Calculated properties

| Compound | Space group | System | Theory | Remark | Isotropic ²⁹Si hyperfine coupling a [MHz] | Axial ²⁹Si hyperfine coupling b (A∥ = a + 2b) [MHz] |
|---|---|---|---|---|---|---|
| c-Si | - | Sb at a substitutional site adjacent to the vacancy, charge 0, spin 1/2, about Cs symmetry, nucleus: Si with 4 Si at 2.36 Å, 5.92 Å from the atom with the most spin | r²SCAN on HSE06 geometries | the ground state is unsure; the isotropic part lacks core polarization | -13.0 | -2.06 |
| 4H-SiC | P63mc, No. 186 | F replacing C adjacent to interstitial F, 4H polytype, charge +1, spin 1/2, on the quasi-cubic site of C, about C1 symmetry, nucleus: Si with 1 F at 1.76 Å and 3 C at 1.83 to 1.85 Å, 3.51 Å from the atom with the most spin | r²SCAN on HSE06 geometries | probably depends on the cell's size; the isotropic part lacks core polarization | -19.5 | -7.65 |